Simulation summary

[PET-OMat-S (machine-learned potential)] Sn3Ge2 in Imm2, pressure: 2 GPa (remark: without LO-TO splitting): highest phonon wavenumber at q = 0 (without LO–TO splitting) = 231 cm^-1
[PET-OMat-S (machine-learned potential)] Nb2Ta in Cmmm (remark: without LO-TO splitting): highest phonon wavenumber at q = 0 (without LO–TO splitting) = 202 cm^-1
[HSE] Heusler SnCo2Mn, +3.38% shear deformation between [110] and [001] (remark: doubtful; without LO-TO splitting): highest phonon wavenumber at q = 0 (without LO–TO splitting) = 242 cm^-1
[r²SCAN] Mg2InAl3O8 in R-3m (remark: without LO-TO splitting): highest phonon wavenumber at q = 0 (without LO–TO splitting) = 713 cm^-1
[HSE] CuAuZr4 in Cmmm (remark: without LO-TO splitting): highest phonon wavenumber at q = 0 (without LO–TO splitting) = 220 cm^-1
[GGA-PBEsol] AlInLi2S2Se2 in P1 (remark: without LO-TO splitting): highest phonon wavenumber at q = 0 (without LO–TO splitting) = 421 cm^-1
[HSEsol] ZnRu2Y2 in Immm (remark: without LO-TO splitting): highest phonon wavenumber at q = 0 (without LO–TO splitting) = 216 cm^-1
[MACE-MPA-0 (machine-learned potential)] CdV2Te4 in C2/m (remark: without LO-TO splitting): highest phonon wavenumber at q = 0 (without LO–TO splitting) = 215 cm^-1
[PET-OMAD-S (machine-learned potential)] SnCdO3 in R3c (remark: without LO-TO splitting): highest phonon wavenumber at q = 0 (without LO–TO splitting) = 673 cm^-1
[HSE] Al2LaYSi2 in P-3m1 (remark: without LO-TO splitting): highest phonon wavenumber at q = 0 (without LO–TO splitting) = 450 cm^-1
[MEAM (force field)] Cu2Ni in P-3m1, uniaxial [11-20] strain of +0.75% (remark: without LO-TO splitting): highest phonon wavenumber at q = 0 (without LO–TO splitting) = 240 cm^-1
[r²SCAN] Hg4MgSe4Te in I-4m2, +1.2% equibiaxial strain in (001) (remark: without LO-TO splitting): highest phonon wavenumber at q = 0 (without LO–TO splitting) = 271 cm^-1